DFT results

MgCoAl4O8 [F-43m] by MACE-MPA-0 (machine-learned potential) => polycrystalline longitudinal elastic wave velocity vl 8.952 km/s, speed of sound (shear waves, polycrystal) 4.898 km/s, Debye characteristic temperature from elastic data 761.5 K
Be2Ge2P3Sb [C2] by hybrid DFT (HSE06) => average volume per atom 19.1 Å³/atom
Zr3Sn [I-4] by DFT (r2SCAN) => DOS within ~0.4 eV of EF 0.970 states/eV per atom
calcium dicarbide-II by hybrid DFT (HSE06) => calculated bandgap 3.27 eV
kyanite (Al2SiO5) [P-1], -1.2% biaxial strain in the (100) plane by DFT-PBEsol => effective mass of electrons 0.41 m₀
Sn6Ge5Si [P3m1], under biaxial strain of -2.4% in the (0001) plane by r2SCAN+rVV10 => DOS within ~0.4 eV of EF 0.186 states/eV per atom
SnMo3Se2Te6 [P3m1] by hybrid DFT (HSE06) (remark: doubtful: it includes the strain energy of another functional's geometry) => ΔEf -0.26 eV atom⁻¹
FeCr2SnO6 [R3] by hybrid DFT (HSE06) => magnetic moment per atom 0.20 μB/atom
wurtzite gallium monophosphide, sheared by +3.38% between the [1-100] and [11-20] axes by SevenNet-0 (machine-learned potential) => strain energy per atom 2.151 meV atom⁻¹, shearing stress (τ) 0.992 GPa
LiMg2AlSe4 [I-4] by HSE12+SOC => lowest zone-centre optic mode frequency (negative when imaginary) 84.14 cm⁻¹
ScNi2Si3 [I4/mmm] by DFT-PBEsol => ΔEf -0.74 eV atom⁻¹
Ge2Ga2Te5 [P-3m1], under biaxial strain of +0.5% in the (0001) plane by r2SCAN+rVV10 => DOS within ~0.2 eV of EF 0.327 states/eV per atom, average in-plane stress (σxx + σyy)/2 (tensile > 0) 0.458 GPa
Pb5MgSe3Te3 [P3m1] by MACE-MPA-0 (machine-learned potential) (remark: without LO-TO splitting) => top zone-centre optical mode 208 cm⁻¹
Fe4RhPd2Ni [P4/mmm] by MACE-MPA-0 (machine-learned potential) => ΔEf -0.02 eV atom⁻¹
Sr2SbTaO6 [Fm-3m], 6 GPa by DFT (r2SCAN) => H − H(R-3) 96.22 meV atom⁻¹
TiCoGeSi [Pmn21] by DFT (LDA) => DOS within ~0.2 eV of EF 0.554 states/eV per atom
TaRuCoAl9 [R3] by DFT-PBEsol => average volume per atom 14.8 Å³/atom
chalcopyrite magnesium germanium diarsenide by GLLB-SC => effective mass of electrons 0.11 m₀
AlB2-type molybdenum diboride, under biaxial strain of -1.5% in the (11-20) plane by optB88-vdW => DOS within ~0.2 eV of EF 0.500 states/eV per atom, mean Fermi velocity ⟨vF⟩ 6.394 10⁵ m/s, strain energy per atom 7.914 meV atom⁻¹, average in-plane stress (σxx + σyy)/2 (tensile > 0) -9.647 GPa
chalcopyrite copper aluminum selenide by MS-B86bl => hole conductivity effective mass (directional harmonic mean) 0.448 m₀
ordered Sc0.2Al0.4Ga0.4N [I-4m2], under biaxial strain of +1% in the (001) plane by hybrid DFT (HSE06) => calculated bandgap 3.73 eV
Mg4PtRh [Cmmm] by DFT (r2SCAN) => DOS within ~0.2 eV of EF 0.261 states/eV per atom
TiNb5Ge3 [R3] by DFT-PBEsol => average volume per atom 17.6 Å³/atom
Fe3Sn2 [R-3m], under biaxial strain of +1.5% in the (0001) plane by DFT-PBEsol => average volume per atom 15.8 Å³/atom